intermediate in the aqueous cleavage of the Si-Cl bond of SiH(SiH3)2-Cl (a cluster model of silicon after a halogen's etch) by water, 3 further explicit waters, in pure water, associative path; at this point: adduct by ωB97M-V/SMD//B3LYP-D4 -> WBI(Si–Cl_leaving) 0.41, central Si atomic charge (IAO) 0.52 e, charge of the departing Cl atom in the intrinsic atomic orbital basis -0.64 e, Si–O Wiberg index for the newly created bond 0.40
pristine α-Al₂O₃(0001), Cl atom (bonded to Al of the surface) of reacted SnCl4 (split into Cl3Sn (on Al and O) and Cl (on Al)), coverage 0.73 per nm² by HSE06 ΔSCF on r2SCAN+rVV10 geometries (remark: not checked against measurements; other products may be lower) -> Cl 2p3/2 binding energy shift relative to Cl bonded to Sn in gas-phase SnCl₄ -3.33 eV
amorphous indium-gallium oxide (1:5 In:Ga), Ga atom (bonded to 4 O; 3.95 Å from the defect) at an O vacancy holding two H (charge 0; as two H on metals; the missing O was bonded to 1 In and 3 Ga; nearest metals Ga at 2.1 Å, Ga at 2.1 Å, In at 2.3 Å, Ga at 2.8 Å and In at 3.5 Å) by HSE06 on r2SCAN geometries (remark: such values missed their lab check; a learned potential made the glass) -> ⁷¹Ga quadrupolar coupling constant C_Q -19.7 MHz
Ti(CH3CH(CH2)CH3)(CH3)Cl2 adsorbed on Al-terminated γ-TiAl(110) by RPBE//rev-vdW-DF2 (remark: the same calculation in rev-vdW-DF2 missed its lab check) -> ΔE_form (ref. Ti(s), CH₄(g), HCl(g), H₂(g)) 0.85 eV
heavily phosphorus-doped Si₃Ge (P-4m2, doping concentration 3.8 × 10²⁰ cm⁻³, 3.12% of the Ge sublattice), ordered alloy, periodic array of neutral dopants, at the undoped r2SCAN lattice, no spin-orbit coupling by LAK on r2SCAN geometries (remark: the same calculation in HSE06 missed its lab check) -> rigid-band conductivity effective mass of the pure host at the same free-electron density 0.440 mₑ, bare plasma energy for the same number of electrons in the rigid bands of the undoped host 1.09 eV
an isolated pair of neutral Ti and Hg atoms, lowest electronic state found by scalar-relativistic r2SCAN -> gap from the lowest to the next electron configuration found with the atoms 0.45 Å apart 0.52 eV, gap from the lowest to the next electron configuration found with the atoms 0.5 Å apart 0.68 eV, gap from the lowest to the next electron configuration found with the atoms 0.6 Å apart 0.55 eV, gap from the lowest to the next electron configuration found with the atoms 0.8 Å apart 1 eV, gap from the lowest to the next electron configuration found with the atoms 0.9 Å apart 0.95 eV, gap from the lowest to the next electron configuration found with the atoms 1 Å apart 0.95 eV
amorphous InGaZnO_x (In/Ga/Zn molar ratio 1/1/4), O atom (neighbours Zn at 1.93 Å (which has 4 O), Zn at 1.94 Å (4 O), Zn at 1.97 Å (4 O), Zn at 2.08 Å (5 O)), defect-free, quenched sample 1, 1 eV broadening, energy scale calibrated to ZnO's measured peak by r2SCAN with a full core hole (remark: such values missed their lab check; a learned potential made the glass) -> O K-edge absorption onset at a cross section of 0.25 Mb 532.27 eV, centroid energy of the O K-edge absorption spectrum between 528 and 548 eV 538.78 eV, oxygen K-edge absorption peak energy (1st of 4 peaks) 534.0 eV, photon energy of O K-edge absorption peak 2 of 4 535.4 eV, energy position of peak 3 of 4 in the O K-edge absorption spectrum 545.1 eV, E_peak (O K-edge XAS, peak 4 of 4) 547.1 eV
c-BN, B vacancy, charge -1, spin 1, about Cs symmetry, nucleus: N with 3 B at 1.49 to 1.51 Å, 2.76 Å from the atom with the most spin by hybrid DFT (HSE06) -> a_iso(¹⁴N) 19.9 MHz, axial part b of the ¹⁴N hyperfine interaction (A∥ = a_iso + 2b) 9.68 MHz, quadrupolar coupling constant CQ for nitrogen-14 -0.55 MHz, asymmetry of the EFG tensor 0.58, Voronoi atomic spin population ρ 0.360 electrons, Ns↑ − Ns↓ in the atom's PAW sphere 0.018 electrons
Si(100)-(2×1), with one OH and one H on each dimer, and every OH on the same side of the row, then modified (OH replaced by F: 3.4 per nm²), recoil ejection of F from the surface, kick along the outward normal to the F atom, which has 1 F-Si bond to the surface and is outermost, 1.18 nm² cell at 0 K, one trajectory after a recoil of 6.816 eV by r2SCAN molecular dynamics -> ΔE_pot at 6.76 fs 1.56 eV, ΔE_pot at 14.86 fs 3.23 eV, ΔE_pot at 23.86 fs 4.33 eV, ΔE_pot at 35.86 fs 5.17 eV, ΔE_pot at 50.86 fs 5.66 eV, ΔE_pot at 67.36 fs 5.73 eV
perovskite SrTiO3 with 1 La for Sr and 1 Al for Ti in 4 formula units, lowest arrangement found, stress-free, space group P1, pseudocubic axes a ≤ b ≤ c by DFT (PBEsol) (remark: not checked against measurements; functionals disagree on whether it's polar; the cell is polar, so this may be a frozen ferroelectric's response; omits the quantum motion that keeps real SrTiO3 non-polar; includes local shifts around the defects) -> formal-charge ionic polarization 3.4 μC cm⁻²
clean W(110) surface, reaction AlEt3 → C6H14Al* + H* (by C-H scission; AlEt3 = triethylaluminium) at a full inhibitor layer of (dimethylamino)trimethylsilane (bound by SiMe3(NMe2) → SiC5H14N* + ½ H2; 2.0 per nm²), 1.48 nm² cell, gas at 10 Pa by transition-state theory on rev-vdW-DF2//r2SCAN+rVV10 (remark: not checked against measurements; assumes that the H is carried off; from a constrained structure, not a true saddle; the top may be a constrained point on the way into the layer; with estimated vibrations) -> log10 of the net turnover frequency in s⁻¹ at 150 °C, neglecting competing reactions -5.7, log10 of the net turnover frequency in s⁻¹ at 250 °C, neglecting competing reactions -4.9, log10 of the net turnover frequency in s⁻¹ at 350 °C, neglecting competing reactions -4.3
methylated amorphous SiO2 (a model of SiOCH), with 2.8 Si-CH3 and 1.4 OH per nm², reaction O-H* + GeCl4 → O-GeCl3* + HCl, 1.45 nm² cell by rev-vdW-DF2//r2SCAN+rVV10 (remark: r2SCAN+rVV10 missed its lab check on barriers; one patch of a glass that a learned potential made; the slab may have a lower form) -> Ea from the adsorbed state 1.05 eV, saddle-point energy relative to the isolated reactants 0.63 eV